## SnPtS2Se2 [Cm]
TASK results
hole mass (harmonic mean over directions): 0.505 m_e

## WC-type NbN [P-6m2]
PBEsol+DMFT results
largest lasting moment of a d shell in the paramagnet: 0.000 μB
largest instantaneous moment of a d shell: 1.567 μB

## RuCu5 [C2/m], (100) surface, 11.5 Å film
HSE06 results
work function: 4.66 eV

## low-cristobalite BeF₂, neutral native F interstitial, supercell size: 48 atoms
r2SCAN results
computed widest gap near the Fermi level: 8.345 eV
computed gap between filled and empty levels: 0.229 eV